Calculated properties

rev-vdW-DF2 run on trisilylamine adsorbed on bare Rh(111), coverage 1.01 per nm², reacted: split into Si3NH3 (on Rh) and 6 × H (on Rh), 6 Si-H bonds opened finished: shortest Si(adsorbate)-Rh(surface) bond length = 2.31 Å